According to PBEsol, cadmium magnesium sulfide (Cd₂MgS₃) (space group I4/mmm, no. 139) has an E_f of -0.8 eV per atom.

According to PBEsol, Cu4TiPbS4Se2 (space group Cm) has an E_f of -0.4 eV per atom.

At the PBEsol level, aluminum gallium oxide (AlGaO₃) (space group R3c, no. 161) shows an E_f of -2.5 eV per atom.

According to PBEsol, Sc₃Sb₂Te (space group P6₃/mmc, no. 194) has an E_f of -1.1 eV per atom.

At the PBEsol level, Zr3Ge (space group Pm-3n) shows an E_f of -0.4 eV per atom.

At the WC level, ordered MgGeP₁.₅As₀.₅ (space group Pm, no. 6) (remark: doubtful: it includes the strain energy of another functional's geometry) shows an E_f of -0.2 eV per atom.

At the SCAN level, AgZrP2 (space group P4/nmm) (remark: doubtful: it includes the strain energy of another functional's geometry) shows an E_f of -0.7 eV per atom.

At the BLYP level, calcium chromium iridium germanide (CaCrIrGe₂) (space group I-4m2, no. 119) (remark: doubtful: it includes the strain energy of another functional's geometry) shows an E_f of -0.4 eV per atom.

At the MS-B86bl level, the W-Ru-Ni compound W₃Ru₂Ni (space group P4/mmm, no. 123) shows an E_f of 0.1 eV per atom.

According to r²SCAN, magnesium lanthanum yttrium oxide (MgLaYO₄) (space group Aem2, no. 39) has an E_f of -3.5 eV per atom.

According to HSE06, vanadium molybdenum manganese silicide (VMo₂Mn₆Si₃) (space group C2/m, no. 12) has an E_f of 0.5 eV per atom.

At the rVV10 level, C₆H₁₄N₄O₄Se₂ (space group P-1, no. 2) shows an E_f of -0.4 eV per atom.

At the SevenNet-0 (machine-learned potential) level, RbNa₂Au₃BiSb (space group R3m, no. 160) shows an E_f of -0.4 eV per atom.

According to MACE-MPA-0 (machine-learned potential), MgAs₄O₈ (space group P-1, no. 2) has an E_f of -1.4 eV per atom.

At the optB88-vdW level, CH₄ (space group I-43m, no. 217) shows an E_f of -0.2 eV per atom.

At the r²SCAN level, the Ni-Cu-Ag-Al compound Ni₂Cu₃Ag₃Al₂ (space group Pm, no. 6) shows an E_f of 0.1 eV per atom.